With ωB97M-V/SMD//B3LYP-D4, we obtain for the aqueous cleavage of the Si-O bond of C6H18O3Si3 (SMILES C[Si]1(C)O[Si](C)(C)[O:2][Si:1](C)(C)O1, between its mapped atoms) by OH⁻ (1 M etchant, 3 more waters treated explicitly, associative channel) (remark: this method missed its lab check) a ΔG‡ at 25 °C (maximum rise in G from the reactants or any prior minimum) of 64.8 kJ/mol, a log10 k (Eyring, per bond, k in s⁻¹, 25 °C, 1 M etchant) of 1.4 and a log10 of the bimolecular Eyring rate constant per bond (L mol⁻¹ s⁻¹, 25 °C, dilute limit) of 1.4. Calculations on atomic N on the mono-H Si(100) 2×1 dimer surface (0.85/nm² coverage) with r2SCAN+rVV10 (remark: the gap nearly closes, so it's sensitive to the cell and method; a bond of the surface opens) yield a q_ads (Bader, net) of -1.98 e, an adsorption-induced vacuum level shift of 0.31 eV and an absolute Hirshfeld spin moment of the adsorbate of 0.38 μ_B. Calculations on the reaction O-SiH2(NEt2)* + N2O → O-SiH(NEt2)(OH)* + N2 (oxidant's insertion; following O-H* + SiH2(NEt2)2 → O-SiH2(NEt2)* + HNEt2; the grafted Si is bonded to one O of the surface) on silanol-terminated SiO2(101) in the α-cristobalite structure, αOH = 4.9 OH/nm² (single silanols only) (1.63 nm² surface cell) with rev-vdW-DF2//r2SCAN+rVV10 (remark: not checked against measurements) yield a reactant adsorption energy (negative if bound) of -0.19 eV, an energy of the separated products relative to the separated reactants of -3.74 eV, an energy change from the separated reactants to the separated products, at the energetically preferred site found of -3.92 eV, an E_rxn with the gaseous product still adsorbed, relative to the separated reactants of -3.91 eV and an E_des (product) of 0.17 eV. Calculations on the gas-phase dissociative ionization e⁻ + GeH(CF3) → Ge(CF3) + H⁺ + 2 e⁻ with CCSD(T)//ωB97X-D3(BJ) (remark: not checked against measurements) yield a thermochemical threshold at 0 K of 16.54 eV. With HSE06 (relaxed in HSE06), we obtain for the fluorine-on-oxygen substitutional defect in amorphous indium-gallium-zinc oxide (In:Ga:Zn molar ratio of 2:3:1) (Fermi level at Ec, reference states 1/2 F2 and 1/2 O2, first shell of the O site before defect formation: Ga 1.91 Å, Zn 1.95 Å, Zn 1.98 Å, In 2.20 Å) (remark: a learned potential made the glass; not checked against measurements; one site in one model; a lower form of another sort isn't counted) an E_f (q = +1) of 0.25 eV. Calculations on the gas-phase dissociative ionization e⁻ + ZrF4(thf) → ZrF3(thf)⁺ + F + 2 e⁻ (thf: tetrahydrofuran) with r2SCAN-D4//ωB97X-D3(BJ) (remark: not checked against measurements) yield a thermochemical threshold at 0 K of 12.23 eV. With one-shot HSE06 on r2SCAN+rVV10 orbitals and geometries, we obtain for a slab model of the orthorhombic Pca21 HfO2 (111) surface (free-standing, 5 cation layers) (c is the polar axis, O adatoms bound as peroxide, 1 per 45 Å² on each surface) (remark: not checked against measurements; the k-mesh can miss a band edge) an ionization potential (IP) on the positive-polarization side of 5.34 eV, an ionization potential of the negatively polarized surface of 7.85 eV, a depth of the conduction band minimum below the vacuum level of the positive polar face of 2.29 eV, a χ (P⁻ surface) of 4.80 eV and a theoretical band gap (counting any surface states) of 3.05 eV. Calculations on a missing O atom in monoclinic ZrHfO4 (#7) (O site, 2 Hf + 1 Zr neighbours at a mean 2.11 Å, net moment 0 μB at charge +2 and 1 μB at charge +1) with r2SCAN (remark: such barriers missed their lab check, and real ones can be far lower) yield a nonradiative electron capture barrier in the Marcus approximation, charge state +2 before capture of 0.04 eV. Calculations on GaN (wurtzite), B content 8.33% of cation sites ((0001) film, in-plane biaxial strain -2%, a single quasi-random Ga44B4N48 configuration) with LDA (remark: not checked against measurements) yield a thickness coupling coefficient kt² of 0.4 %. With rev-vdW-DF2, we obtain for Nb(cyclo[CCHCHCHCH]) adsorbed on Si-terminated NbSi2(10-12) (remark: this method missed its lab check) a formation energy relative to Nb(s), CH4(g) and H2(g) of 3.88 eV. With DD-r2SCAN, we obtain for Na at the Ga position in β-Ga2O3 (#12) (energetically preferred configuration in each charge state) (remark: not checked against measurements) a P_min (q = 0), lowest principal value of the elastic dipole tensor Pij (P > 0 for expansion) of 3.3 eV, a middle principal value of the elastic dipole tensor Pij at q = 0 (positive = expands the crystal) of 12.8 eV and a largest eigenvalue of the defect force-dipole tensor at charge 0 (positive when the defect expands the lattice) of 16.4 eV. With r2SCAN on HSE06 geometries, we obtain for a pair made of O at the N position and B at the Si position in beta-Si3N4 (-1 charge state, spin-1/2, at the N site with 3 Si neighbors at an average distance of 1.74 Å, near-C1 symmetry) (remark: this charge is never the stable one) a total spin population on the B atoms of 0.50 electrons, a total spin population on the N atoms of 0.23 electrons, a total spin population on the O atoms of 0.01 electrons and a total spin population on the Si atoms of 0.26 electrons. With HSE06, we obtain for a Si dangling bond (backed by three Si, a model of the Pb1 centre) with added O near the interface of SiO2/Si(001) interface (0.7 Å on the silicon side of interface no. 2) (remark: one site in one model; the site was built around H, so may be tight; a lower structure may be missing; the passivant also bonds to other atoms; the defect moves or rebonds away from this site; a nearby site is lower; not checked against measurements) an energy of the passivation reaction with respect to free O2 molecules, for a Fermi level at the center of the Si bandgap (negative values exothermic) of -2.91 eV and a passivation reaction energy (negative if exothermic) from H2O, releasing H2 (Fermi level at mid-gap of Si) of -0.30 eV. With RPBE + defect scattering theory, we obtain for O substituting for Pt in an off-center position in orthorhombic PtSi (#62) (remark: not checked against measurements; the crystal distorts easily, so it may depend on the cell) an average residual resistivity per at.% over crystal directions, dilute limit of 36.2 μΩ cm per at.%. With scalar-relativistic CCSD(T), we obtain for an isolated pair of neutral Li and Kr atoms (lowest electronic state found, head-on collision, by centre-of-mass energy) (remark: not checked against measurements) an internuclear separation at closest approach for E = 1 eV of 1.954 Å, an internuclear separation at closest approach for E = 3 eV of 1.659 Å, an internuclear separation at closest approach for E = 10 eV of 1.342 Å, an internuclear separation at closest approach for E = 30 eV of 1.038 Å, an internuclear separation at closest approach for E = 100 eV of 0.709 Å and an internuclear separation at closest approach for E = 300 eV of 0.4883 Å. With r2SCAN, we obtain for Si dangling bond with two Si and one O back bonds near the Si(001)/HfO2 interface (0.4 Å into the Si from interface 1, the upper (001) face of Si against HfO2, total charge +1, reaction: among the atoms of Si-H + H in a bond of the channel, a step that breaks Si-H, Si-O and Si-H and forms Si-Si, Si-H, O-H and Hf-O) (remark: one path at one site in one model; a more direct path may be much lower; only H's modes are counted; not checked against measurements) a change in forward barrier height due to zero-point energy, for hydrogen of -0.097 eV, a ZPE correction to the forward barrier (D) of -0.069 eV, a ΔZPE of the reverse barrier with hydrogen of -0.181 eV, a zero-point energy correction to the reverse barrier for deuterium of -0.128 eV, a ΔZPE of reaction for H of 0.084 eV and a change in reaction energy due to zero-point energy, deuterated of 0.060 eV.